PET-OMat-S (machine-learned potential) predicts that GaAl₂PAs₂ (Immm) has a softest optical mode frequency at q = 0 (negative if unstable) of 87.83 cm^-1.
DFT (r2SCAN) gives ordered Hg₀.₄Cd₀.₆S₀.₄Te₀.₆ (R3m) a formation enthalpy of -0.4 eV/atom.